First-principles data

At the r²SCAN level, GeBi₂S₂Te₂ (Imm2) shows an enthalpy of formation of -0.15 eV per atom.
According to LDA, Ti₂CS₂ (I4/mmm) (remark: doubtful: it includes the strain energy of another functional's geometry) has an enthalpy of formation of -0.82 eV per atom.
According to PBE, CaTaO3 (Pm-3m) has an enthalpy of formation of -2.76 eV per atom.
At the SevenNet-0 (machine-learned potential) level, monoclinic Nb6C5 (C2/m) shows an enthalpy of formation of -0.57 eV per atom.
According to PBE, Sm3Co2In9 (C2/m) has an enthalpy of formation of -0.24 eV per atom.
According to LDA, cubic perovskite lead metastannate has an enthalpy of formation of -1.64 eV per atom.
At the LDA level, Ga₃As₂Sb (P3m1) shows an enthalpy of formation of -0.23 eV per atom.
According to PBE, Sm₃Co₆Sn₅ (Immm) has an enthalpy of formation of -0.34 eV per atom.
At the PBEsol+D3(BJ) level, In₂Ge₄O₁₁ (P1̄) (remark: doubtful: it includes the strain energy of another functional's geometry) shows an enthalpy of formation of -1.51 eV per atom.
According to LDA, ordered W₀.₅Mo₀.₅Se₂ (P6̄m2) (remark: doubtful: it includes the strain energy of another functional's geometry) has an enthalpy of formation of -0.61 eV per atom.
According to optB88-vdW, Au₂Si (P6₃/mmc) (remark: doubtful: it includes the strain energy of another functional's geometry) has an enthalpy of formation of 0.29 eV per atom.
According to MACE-MPA-0 (machine-learned potential), LiCa₂ReO₆ (Fm3̄m) has an enthalpy of formation of -2.38 eV per atom.